First-principles data

formula	space group	functional	result
orthorhombic CuHg2GaS4	Ama2, no. 40	DFT (r2SCAN)	mass per unit volume 6.249 g cm⁻³; mean NN distance 2.356 Å; lattice parameter a 7.939 Å; b 8.058 Å; c 11.01 Å
hexagonal Y3AuZn2Al3	P-62m, no. 189	MS-B86bl	enthalpy of formation -0.64 eV atom⁻¹